According to r2SCAN with HSE06 band edges, an Er-for-In substitution in ZnInGaO4 (R3m, No. 160) (dopant-favourable growth limit, (Δμ_Er, Δμ_In) = (-5.07, -0.02) eV with respect to the elements) (remark: the guest's 4f shell is frozen; not checked against measurements) has a formation energy at the VBM for charge state 0 of 0.46 eV and a formation energy with the Fermi level at midgap of 0.46 eV.
According to hybrid DFT (HSE06), a K-for-C substitution in 4H-SiC (P63mc, No. 186) (Wyckoff position 2b, coordinated by 4 Si at an average distance of 1.88 Å, chemical potentials referenced to the elemental phases (Δμi = 0)) (remark: a lower state may be missing; not checked against measurements) has a formation energy at the VBM for charge state -1 of 15.15 eV.
At the r2SCAN with HSE06 band edges level, a Pd-for-Hf substitution in monoclinic HfO2 (dopant-favourable growth limit, (Δμ_Pd, Δμ_Hf) = (-0.08, -9.21) eV with respect to the elements) (remark: not checked against measurements) shows a formation energy at the VBM for charge state 0 of 2.09 eV, a formation energy at the VBM for charge state -1 of 4.50 eV, a formation energy at the VBM for charge state -2 of 7.07 eV, a formation energy at the VBM for charge state -3 of 11.39 eV and a formation energy with the Fermi level at midgap of 1.39 eV.
At the r2SCAN with HSE06 band edges level, a Cu-for-Sn substitution in cassiterite (SnO2) (dopant-favourable growth limit, (Δμ_Cu, Δμ_Sn) = (-0.47, -3.41) eV with respect to the elements) (remark: not checked against measurements) shows a formation energy at the VBM for charge state +1 of 2.61 eV, a formation energy at the VBM for charge state 0 of 3.27 eV, a formation energy at the VBM for charge state -1 of 4.30 eV, a formation energy at the VBM for charge state -2 of 7.39 eV and a formation energy with the Fermi level at midgap of 2.88 eV.